the Ni-Pt-Cu-Ga compound NiPt5Cu4Ga2 (space group C2/m, No. 12) was studied in DFT (r2SCAN), where its mean distance from Ni to its 12 nearest neighbours equals 2.657 Å and its mean distance from Pt to its 12 nearest neighbours equals 2.676 Å.
Within DFT (r2SCAN), the Nb-Co-Ni compound Nb2Co3Ni3 (space group C222, No. 21) is found to have a mean distance from Ni to its 12 nearest neighbours of 2.583 Å.
WNiPt3 (space group Cm) was studied in DFT (r2SCAN), where its mean distance from Ni to its 12 nearest neighbours equals 2.720 Å and its mean distance from Pt to its 12 nearest neighbours equals 2.737 Å.
the W-Ni-Pt compound WNi3Pt (space group Cm, No. 8) was studied in DFT (r2SCAN), where its mean distance from Ni to its 12 nearest neighbours equals 2.596 Å and its mean distance from Pt to its 12 nearest neighbours equals 2.616 Å.